First-principles data

Within r²SCAN, Zn3CuSc2 (R-3m) is found to have a volume of 16.1 Å³ per atom. BiOsBa2O6 (R-3) was studied in mBEEF (remark: not the ground state), where its volume equals 15.5 Å³ per atom. Within r²SCAN+rVV10, ZnGa2S4 (C2/m) is found to have a volume of 20.2 Å³ per atom. CaScS2 (P4/mmm) was studied in TM, where its volume equals 19.8 Å³ per atom.